First-principles data

We ran HSEsol on trigonal HfZrRuN3 in P3m1 and found that its computed E_gap is 0.00 eV. When rhombohedral Bi2Ga2AlSb5 in R3m (in the unit cell of In2Ga2AlSb5) is calculated with HSE06 hybrid DFT, the computed E_gap is 0.00 eV. We ran DFT (PBEsol) on tetragonal Mn4Pd4Ge in I4/mmm (in the unit cell of Ag4Pd4Ge) and found that its computed E_gap is 0.00 eV. When Zn2SiO4-III in Pnma is calculated with DD-RSH-CAM, the computed E_gap is 7.09 eV. Measurements on Zn2SiO4 (willemite, R-3) find a band gap of 5.4 eV.